- Cl in a subsurface interstitial site of stepped Ru(10-15), 1.0 Cl atoms/nm², lowest-energy site 2.15–4.3 Å below the surface: r2SCAN+rVV10 on rescaled rev-vdW-DF2 geometries (remark: the same calculation in rev-vdW-DF2 missed its lab check on pure metals; metastable, as a structure with a displaced host atom lies over 1 eV lower) reaction energy for HCl(g) → Cl(absorbed) + ½ H2(g) (negative if exothermic) 7.10 eV, energy relative to adsorbed Cl 9.26 eV
- subsurface interstitial B under the Rh(100) surface, 1.7 B atoms/nm², most stable site 2.15 to 4.3 Å deep: r2SCAN+rVV10 on rescaled rev-vdW-DF2 geometries (remark: the same calculation in rev-vdW-DF2 missed its lab check on pure metals) energy of absorption per B atom from BH3 gas with release of 3/2 H2 gas (negative if exothermic) -1.26 eV, energy relative to adsorbed B 1.21 eV
- Al-terminated NiAl(100) with subsurface interstitial O, areal oxygen concentration 1.5 nm⁻², lowest-energy configuration with the atom in the first 2.15 Å below the surface: BEEF-vdW on rescaled rev-vdW-DF2 geometries (remark: the same calculation in rev-vdW-DF2 missed its lab check on pure metals; the clean slab may be magnetic) absorption energy (O referenced to gas-phase H2O − H2, negative = exothermic) 0.96 eV